Calculated properties

[PBEsol] tetragonal lanthanum nickel tin silicide LaNi2SnSi (space group I4mm), (100)-oriented surface, film thickness 4.3 Å (remark: doubtful: it includes the strain energy of another functional's geometry): γ_surf = 1.4 J m-2
[r²SCAN+D3(BJ)-ATM] WGeSi (space group I4mm), (110) surface, 7.0 Å film: γ_surf = 2.4 J m-2
[PBE] trigonal Cd2ZnSTe2 (space group P3m1), (11-20)-oriented surface, film thickness 4.3 Å (remark: doubtful: it includes the strain energy of another functional's geometry): γ_surf = 0.2 J m-2
[LDA] CdHg2S3 (space group P3m1), (11-20) surface, 6.3 Å film (remark: doubtful: it includes the strain energy of another functional's geometry): γ_surf = 0.5 J m-2
[r²SCAN+rVV10] orthorhombic Ti-Sn compound Ti3Sn (space group Cmcm), (001)-oriented surface, film thickness 7.0 Å (remark: doubtful: it includes the strain energy of another functional's geometry): γ_surf = 2.0 J m-2
[MACE-MPA-0 (machine-learned potential)] hexagonal Co-Pd compound CoPd (space group P-6m2), (11-20)-oriented surface, film thickness 9.3 Å: γ_surf = 1.6 J m-2
[EAM (force field)] rhombohedral Co-Pd-Ni compound Co2PdNi (space group R-3m), (11-20)-oriented surface, film thickness 3.8 Å: γ_surf = 2.0 J m-2
[PBE+D3] monoclinic In2AlP2As (space group Cm), (010)-oriented surface, film thickness 4.1 Å (remark: doubtful: it includes the strain energy of another functional's geometry): γ_surf = 0.7 J m-2
[revPBE] trigonal InBPAs (space group P3m1), (11-20)-oriented surface, film thickness 3.7 Å (remark: doubtful: it includes the strain energy of another functional's geometry): γ_surf = 0.2 J m-2
[PBE] rhombohedral In-Pb compound InPb (space group R-3m), (11-20)-oriented surface, film thickness 14.0 Å: γ_surf = 0.3 J m-2
[PBE] orthorhombic niobium titanium carbide Nb2TiC3 (space group Immm), (010)-oriented surface, film thickness 4.4 Å: γ_surf = 1.7 J m-2
[PBEsol] trigonal Ti-Nb-Al compound Ti2NbAl3 (space group P-3m1), (10-10)-oriented surface, film thickness 7.8 Å: γ_surf = 2.1 J m-2
[PET-OMat-S (machine-learned potential)] tetragonal Nb2VCN2 (space group I4/mmm), (001)-oriented surface, film thickness 6.7 Å: γ_surf = 0.3 J m-2
[vdW-DF2] NiSi (space group Pmmn), (010) surface, 9.8 Å film: γ_surf = 1.1 J m-2
[PET-OMAD-S (machine-learned potential)] tetragonal zirconia, (100)-oriented surface, film thickness 9.0 Å: γ_surf = 1.5 J m-2; vs expt.: ZrO2 (tetragonal, P42/nmc): mean surface energy = 0.9 J/m² (powder, nanostructure, surface enthalpy, nanocrystalline, area from XRD crystallite size, oxide melt solution calorimetry)
[PBEsol] tetragonal Fe-Co compound Fe3Co2 (space group I4/mmm), (001)-oriented surface, film thickness 7.0 Å: γ_surf = 3.0 J m-2
[PBE+D3] rhombohedral ordered MgS0.8Se0.2 (space group R3m), (11-20)-oriented surface, film thickness 6.0 Å (remark: doubtful: it includes the strain energy of another functional's geometry): γ_surf = 0.8 J m-2
[WC] AgAl (space group R-3m), (11-20) surface, 10.2 Å film (remark: doubtful: it includes the strain energy of another functional's geometry): γ_surf = 1.0 J m-2
[PBEsol] tetragonal Ir-Rh compound Ir3Rh (space group I4/mmm), (100)-oriented surface, film thickness 5.7 Å: γ_surf = 3.2 J m-2
[LDA] monoclinic tantalum manganese germanide TaMnGe4 (space group C2/m), (100)-oriented surface, film thickness 12.2 Å: γ_surf = 1.3 J m-2
[MACE-MPA-0 (machine-learned potential)] tetragonal lanthanum manganese iron germanide LaMnFeGe2 (space group I-4m2), (100)-oriented surface, film thickness 6.2 Å: γ_surf = 1.3 J m-2
[MACE-MPA-0 (machine-learned potential)] tetragonal niobium vanadium oxide NbVO4 (space group I41md), (110)-oriented surface, film thickness 7.0 Å: γ_surf = 0.9 J m-2
[revPBE+D3(BJ)] Mg3Sn (space group Pm-3m), (111) surface, 7.7 Å film (remark: doubtful: it includes the strain energy of another functional's geometry): γ_surf = 0.9 J m-2
[PBEsol] hexagonal Ge3C (space group P-6m2), (11-20)-oriented surface, film thickness 9.0 Å: γ_surf = 0.0 J m-2